Calculated properties

Calculations on Cu3O4Sn [Pc] with BEEF-vdW yield a magnetization M of 0.13 Bohr magnetons per atom. With HSE06, we obtain for NiAs-type niobium monosulfide [P63/mmc] (uniaxial strain ε = +3% along [1-100]) an electronic density of states near the Fermi level (within about 0.2 eV) of 0.541 states/eV per atom, a mean Fermi velocity ⟨v_F⟩ of 6.548 10⁵ m/s, a strain energy of 7.818 meV per atom and a tension-positive uniaxial stress of 5.858 GPa. Calculations on AsCdP [I212121] with mBEEF yield an E_f of -0.12 eV atom⁻¹. Calculations on AuInZr [P42/mmc] with r2SCAN yield a density of 9.523 g/cm^3 and an average nearest-neighbor distance of 2.838 Å. Calculations on Ca2HfO4 [I4/mmm] with HSE06 yield a volume of 14.2 Å^3/atom. With HSE06, we obtain for Sc2PtGa [P4/mmm] (remark: doubtful: it includes the strain energy of another functional's geometry) an E_f of -1.04 eV atom⁻¹. Calculations on CoNiPtSi3 [Pmm2] (uniaxial strain ε = -3.6% along [100]) with PET-OMat-S (machine-learned potential) (remark: doubtful: it relaxed to a cell whose proportions differ from the given one's by over 8%) yield a strain energy of 0.424 meV per atom and a tension-positive uniaxial stress of -0.268 GPa. With SevenNet-0 (machine-learned potential), we obtain for Al2CrCu3 [Cmmm] (remark: without LO-TO splitting) a top zone-centre optical mode of 296 cm^-1.